Calculated properties

With r²SCAN+rVV10, we obtain for Cu₃Ge₅P₆ (I4̄3m) a ρ of 4.99 g/cm3, an energy relative to the most stable decomposition products of 84 meV atom⁻¹ and a cohesive energy of 3.90 eV/atom.
Calculations on LaPt₃Se₄ (Pm3̄n) with DFT (LDA) yield a ρ of 10.36 g/cm3, an energy relative to the most stable decomposition products of 102 meV atom⁻¹ and a N(EF) of 0.47 per eV per atom.
Calculations on PdSiSe (P2₁3) with r²SCAN+rVV10 yield a ρ of 6.70 g/cm3 and a cohesive energy of 4.42 eV/atom.
Calculations on GdLu₇Mo₁₂O₄₈ (P1) with DFT (r2SCAN) (remark: the magnetic order is undecided) yield a largest atomic magnetic moment of 6.88 μ_B, a magnetisation μ0M of 0.09 T and an energy change from FM to the most stable non-FM ordering of 0.0 meV per magnetic atom.